First-principles data

When C3H6N8O in P21/c (at 1 GPa) is calculated with OFR2, the theoretical band-gap energy is 3.2 eV.

When orthorhombic TaFeB₂ in Pnma, #62 is calculated with r2SCAN meta-GGA, the electronic density of states near the Fermi level (within about 0.4 eV) is 0.513 states/eV per atom.

When monoclinic LaY₃Si₄ in Pm, #6 (ordered, space group Amm2, 39% unlike pairs) is calculated with r2SCAN+D3(BJ), the electronic density of states near the Fermi level (within about 0.4 eV) is 0.548 states/eV per atom.

We ran SevenNet-0 (machine-learned potential) on rhombohedral dicesium oxide in R3̄m, #166 and found that its formation energy from the elements is -1.0 eV per atom. Measurements on Cs2O (hexagonal, R-3m) find a formation enthalpy of -346 kJ/mol (298 K).

We ran r2SCAN meta-GGA on trigonal Cd₄Zn₄Se₇Te in P3m1, #156 and found that its volume is 26 A^3/atom.

We ran PBEsol+DMFT on tetragonal Mn₄Co₂SnSi in P4̄m2, #115 and found that its theoretical band-gap energy is 0.0 eV.

When monoclinic barium bismuth oxide in C2/m, #12 (ε_[001] = +1.5%, uniaxial) is calculated with LAK, the theoretical band-gap energy is 0.7 eV.

We ran DFT (PBEsol) on orthorhombic copper zinc silicon selenide in Pmn2₁, #31 (P = 1 GPa) and found that its volume is 21 A^3/atom.